First-principles data

Formula, Symmetry, Case, Functional, Remark, Result
Zn3S2Se, "P3m1, No. 156", "As_Se, 1 in 4", r²SCAN, "doubtful: the moment doesn't fit the electron count, so bands are partly filled on this k-mesh", net spin magnetisation per cell 0.556 μ_B; maximum local spin moment 0.151 μ_B
monoclinic Nb6C5, -, "Hf_Nb (site 1 of 2), 1 in 18", r2SCAN+SOC, doubtful: it includes the strain energy of another functional's geometry, substitution energy E_sub -0.85 eV
W2Se3Te, -, "S_Se (site 1 of 3) in a sheet, 5.56% S", mBEEF, doubtful: the result may owe much to the strain of another method's geometry, ionisation energy 5.36 eV
Hg2NCl, "P63/mmc, No. 194", -, GGA-PBEsol, -, calculated band gap 1.37 eV
CaLa2Zn, "P4/mmm, No. 123", -, vdW-DF3-opt2, -, density of states within about 0.4 eV of the Fermi energy 1.280 states/eV per atom
Ta7Mo, C2/m, "Hf substituting for Ta (next to 8 Ta), 1 in 28", r²SCAN, -, density of states within about 0.4 eV of the Fermi energy 1.158 states/eV per atom
Au3CuGa2, "Pmmn, No. 59", -, r²SCAN, -, formation energy -0.12 eV/atom
ErAg2In(110), "Fm-3m, No. 225", 7.3 Å film, GGA-PBEsol, -, density of states within about 0.2 eV of the Fermi energy 2.361 states/eV per atom; spin polarization around the Fermi energy -77.17 %; maximum local spin moment 2.474 μ_B